Simulation summary

RbPrZnS3 (Pnma) was studied in HSE06 (remark: 4f levels left out), where its computed bandgap energy equals 3.12 eV.
Within r2SCAN+rVV10, Sc2Zr2O (Fd-3m) is found to have a ν_NQR of the highest-frequency ⁴⁵Sc line of 14.10 MHz.
Pb7Mn2Si6O21 (R32) was studied in Boltzmann equation in r2SCAN, where its relative coherence contribution to the lattice thermal conductivity at 300 K (r2SCAN) equals 77 % and its mode-averaged phonon linewidth normalized by frequency at 300 K with the r2SCAN meta-GGA equals 7.9 %.
Within HSE06, Mg2Ta2V2O9 (P-3c1) is found to have a computed bandgap energy of 2.61 eV.
Li5Ga2Al2 (P-3m1) was studied in PBEsol, where its elastic shear modulus equals 40 GPa and its E-modulus equals 92 GPa.
ZrSnO4 (Cmmm) was studied in HSE06, where its computed bandgap energy equals 3.90 eV.
Cr2O4F (P4/n) (gap: HSE06, wavelength: 193, thickness: 500) was studied in r2SCAN with independent particles and HSE06's gap, where absorption reaches 1 per μm, where its optical absorption edge taken at α = 1 μm⁻¹ equals 2.80 eV.
Within PBEsol, the Ac2O3 (40-3) surface (C2/m) is found to have a VBM depth below vacuum of 4.37 eV.
Within Boltzmann equation in r2SCAN+rVV10, NaLiMgSiS4 (Pc) (temperature: 300) is found to have an isotropically averaged lattice contribution to the thermal conductivity at 300 K (vdW-corrected r2SCAN) of 2.27 W/(m·K), a smallest principal value of the lattice thermal conductivity tensor at 300 K from the Boltzmann transport equation with r²SCAN of 1.76 W/(m·K), a ratio of largest to smallest principal lattice thermal conductivity at 300 K from the phonon Boltzmann equation at the r²SCAN level of 1.75, an average phonon linewidth-to-frequency ratio at 300 K from the Boltzmann transport equation with r2SCAN of 2.70 % and a ratio of coherence conductivity κc to total lattice thermal conductivity κL at 300 K (BTE with the r2SCAN functional) of 13.00 %.
Within rev-vdW-DF2, IrTe2 (P-3m1) is found to have an E_form of -0.24 eV/atom.
In experiments on GeO2 (P42/mnm), the optical gap is 5.35 eV (rutile, direct-allowed transition). Within QSGW with the vertex, rutile GeO2 (P4_2/mnm) is found to have a bandgap Eg (QSGW + vertex) of 5.10 eV and a minimum direct band gap from QSGW with vertex corrections of 5.10 eV.
CdZnSeS (R3m) was studied in perturbation theory (r2SCAN), where its electronic contribution to the dielectric constant as entered in AMSET equals 6.1.
Within r2SCAN, from the optical spectrum, HoAl3 (R-3m) is found to have a ħω_p (Drude) of 4.01 eV.
Within r2SCAN, Nb3W2S10 (P-3m1) is found to have a total magnetic moment per atom of 0.00 μ_B/atom.
Within Meep, on r2SCAN+rVV10 with the gap of HSE06, FeRuTe2Se2 (Pm) is found to have a 365 nm extinction ratio as a wire-grid polarizer of 57.0 dB and a wire-grid polarizer transmittance at 365 nm of 56 %.
Within linear response in r2SCAN, VB3 (C2/m) (spin-orbit: if heavy) is found to have an electron-phonon coupling constant λ of 0.21.
Within r2SCAN, WCo2 (Cmcm) (ISPIN = 1) is found to have a V/N of 11.8 A^3/atom.
BAsO3 (Cc) was studied in r2SCAN, where its optical permittivity ε_opt equals 2.87, its lowest zone-center optical phonon frequency equals 59 cm-1 and its highest Γ-point phonon frequency including LO–TO splitting equals 1455 cm-1.
Within isotropic Eliashberg theory in r2SCAN, V2B2C (R-3m) is found to have a r2SCAN-based critical temperature within the isotropic Migdal–Eliashberg formalism of 19.8 K.
Within LDA, Mg4BeSi10O25 (Cmme) (remark: without LO-TO splitting) is found to have a maximum zone-center phonon frequency (no LO-TO splitting) of 1240 cm-1.
Hf3V4O16 (P-1) was studied in r2SCAN+U, where its E_form equals -2.90 eV/atom.
LiCr(TeO3)2 (P3) was studied in r2SCAN+U, where its bulk modulus equals 49 GPa.
the CaMg(O2)2 (010) surface (P2_1/c) was studied in r2SCAN+rVV10, where its specific surface energy equals 0.95 J m⁻².
Rb4Zn6Ga4SnSb12 (I-43m) was studied in r2SCAN, where its E_form equals -0.33 eV/atom.